## Ba3 Ca2 S6 Sn1 (C2)
r2SCAN+rVV10+SOC results
remark: doubtful
hole effective mass (harmonic mean over directions): 1.114 m_0

## Ca1 Cr4 Mn1 Se8 (F4̄3m), uniaxially strained by +0.5% along [111]
r²SCAN results
remark: without LO-TO splitting
ω_max(Γ): 286 cm-1

## 2H-Ge, +3% shear deformation between [0001] and [112̄0]
HSE results
calculated E_g^dir: 0.266 eV

## SbS (P-3m1)
HSE06+D3(BJ) results
remark: without LO-TO splitting
ω_max(Γ): 290 cm-1

## O3 Sr1 Zr1 (R3̄)
r²SCAN results
ρ_calc: 5.028 g/cm^3
mean distance to the closest neighbouring atom: 2.139 Å
a-axis lattice constant: 5.689 Å
unit-cell parameter c: 16.04 Å
average Sr-site bond length (6 nearest neighbors): 2.533 Å
expt.: O3 Sr1 Zr1 (Pnma): density = 5.52 g/cm³ (theoretical (X-ray) density, alternative report)

## Bi1 Ir1 Zr1 (F4̄3m)
r²SCAN results
mean atomic volume: 22.3 Å³/atom

## Ba3 O9 Sn1 Zr2 (P3̄m1)
PET-OMAD-S (machine-learned potential) results
lowest optical phonon frequency at Γ (imaginary shown as negative): 86.06 cm-1
directionally averaged lattice thermal conductivity κ_L at room temperature: 4.657 W/(m·K)
lattice thermal conductivity perpendicular to the c axis at room temperature: 4.682 W/(m·K)
lattice thermal conductivity in the c direction at room temperature: 4.608 W/(m·K)
average lattice thermal conductivity of the isotopically pure crystal at room temperature: 4.679 W/(m·K)

## YScHf2Ag2 (P-1)
r2SCAN+SOC results
calculated energy gap: 0.00 eV